First-principles data

* aluminium, (10-11) slab, about 11 Å thick, with cobalt in place of the outermost aluminum: BEEF-vdW near-Fermi-level density of states (DOS, window half-width ≈ 0.2 eV) 0.493 states/eV per atom
* triclinic H4CdCN2OCl2 (P-1, no. 2): rVV10 calculated largest energy gap near the Fermi level 3.219 eV, calculated E_LUMO − E_HOMO 3.219 eV
* (110)-oriented orthorhombic CGeTi3 surface (Cmcm, no. 63), 9.1 Å thick film: r2SCAN meta-GGA mean nearest-neighbour (NN) spacing 2.170 Å, z_max − z_min of the slab's atomic positions 8.048 Å, minimum atomic pair distance r_min 1.948 Å
* triclinic CdHg6Te7 (P1, no. 1), neutral native Hg interstitial (Hg_i), relative to the pure elements, supercell of 28 atoms: PET-OMat-S (machine-learned potential) energy of formation 1.2 eV
* trigonal F6MoNa2 (P-31m, no. 162): r²SCAN+D3(BJ)-ATM largest local magnetic moment (spin contribution) 1.290 μ_B
* monoclinic O9Si2SnZn3 (C2, no. 5): r2SCAN meta-GGA me* 0.44 m0
* inverse Heusler CoFe2Ge: r2SCAN meta-GGA near-Fermi-level density of states (DOS, window half-width ≈ 0.4 eV) 0.632 states/eV per atom, spin polarisation in the vicinity of the Fermi level -35.60 %, largest local magnetic moment (spin contribution) 2.812 μ_B
* (100)-oriented tetragonal KLaNaNbO5 surface (P4/nmm, no. 129), 5.8 Å thick film: r2SCAN meta-GGA calculated direct band gap 3.502 eV
* CrMn2Ni (P4/mmm), W substituting for Cr, 1 in 8: PBEsol+DMFT largest long-lived d-shell local moment in the paramagnetic state 1.872 μ_B, maximum instantaneous local moment of a d shell 2.674 μ_B
* Zn2SiO4 (I-42d), Se substituting for Si, 1 in 6: DFT-LDA (remark: doubtful: it includes the strain energy of another functional's geometry) ΔE_sub 8.3 eV
* orthorhombic FeNi5Pt2 (Cmmm, no. 65), neutral Pt on the Fe site (Pt_Fe), 32-atom supercell: HSE06 hybrid DFT net spin magnetisation per cell 32.3 μ_B, largest local magnetic moment (spin contribution) 3.600 μ_B
* CsNaS2Zn, (001) slab, roughly 8 angstroms thick, using the ordered phase's crystallographic axes: HSE06 hybrid DFT EA 1.9 eV